{"compound": "β-Si3N4(0001) (NH2: 6.0/nm², NH: 6.0/nm²)", "system": "reaction N-H* + Ga(NMe2)3 → N-Ga(NMe2)2* + HNMe2 (first ligand exchange), 1.50 nm² cell", "method": "HSE06-D3(BJ)//r2SCAN+rVV10", "E_LUMO of the reacted slab vs. vacuum (any gas-phase product removed) [eV]": -0.83}
{"compound": "α-cristobalite SiO2(101) surface with 4.9 single silanol groups/nm²", "system": "reaction O-H* + SnMe(NMe2)3 → O-Sn(NMe2)3* + CH4 (first ligand exchange), 1.63 nm² cell", "method": "HSE06-D3(BJ)//r2SCAN+rVV10", "E_LUMO of the reacted slab vs. vacuum (any gas-phase product removed) [eV]": -1.15}
{"compound": "Si(110):H (1 H per top Si)", "system": "etch step (*Si)(*SiH)2Si• + CH3F(g) → (*Si)(*SiH)2SiF + CH3(g) (the dangling bond taking F from CH3F), 1.25 nm² cell", "method": "HSE06-D3(BJ)//r2SCAN+rVV10", "remark": "its k-points omit Γ, so the gap may be too wide", "E_LUMO − E_vac of the slab (after the step, any gaseous product desorbed) [eV]": -3.18}
{"compound": "Ge(111), with one H on each top Ge atom", "system": "etch step (*Ge)GeF3 → *GeF + GeF2(g) (GeF2 leaving), 1.25 nm² cell", "method": "r2SCAN+rVV10", "remark": "its k-points omit Γ, so the gap may be too wide", "E_LUMO − E_vac of the slab (after the step, any gaseous product desorbed) [eV]": -3.51}
{"compound": "(2×1) Si0.5Ge0.5(100) with one hydrogen atom chemisorbed on each atom of the surface dimers", "system": "etch step (*Ge)(*Si)Ge(OH)2 + H2O(g) + H2O(g) → (*Ge)Ge(OH)3 + *SiH + H2O(g) (H2O breaking the Ge-Si back bond, with a second H2O as the proton's relay; once the site has reacted with 1 H2O), at the Ge that starts bonded to O at 1.79, O at 1.80, Si at 2.40 and Ge at 2.44 Å, whose 2.40 Å bond breaks, 1.22 nm² cell", "method": "HSE06-D3(BJ)//r2SCAN+rVV10", "remark": "its k-points omit Γ, so the gap may be too wide; one random arrangement of the alloy", "E_LUMO − E_vac of the slab (after the step, any gaseous product desorbed) [eV]": -3.27}
{"compound": "otherwise clean AlAs(110)", "system": "reaction H* + H* → H2(g) (recombinative desorption) at two bonded surface atoms (Al-H and As-H), 1.36 nm² cell", "method": "HSE06-D3(BJ)//r2SCAN+rVV10", "remark": "its k-points omit Γ, so the gap may be too wide", "E_LUMO of the reacted slab vs. vacuum (any gas-phase product removed) [eV]": -3.79}
{"compound": "bare β-Ga2O3(010)", "system": "etch step *Ga + *OH + HCl(g) → *Ga-Cl + H2O(g) (HCl turning OH into H2O; once the site has reacted with 1 HCl), 1.37 nm² cell", "method": "HSE06-D3(BJ)//r2SCAN+rVV10", "remark": "the surface is metastable, as it has a lower form", "E_LUMO − E_vac of the slab (after the step, any gaseous product desorbed) [eV]": -4.53}
{"compound": "(0001) surface of α-Al2O3, hydroxylated with 15.3 bridging OH per nm²", "system": "reaction O-H* + Ti(OEt)4 → O-Ti(OEt)3* + EtOH (first ligand exchange), 1.37 nm² cell", "method": "HSE06-D3(BJ)//r2SCAN+rVV10", "E_LUMO of the reacted slab vs. vacuum (any gas-phase product removed) [eV]": -1.27}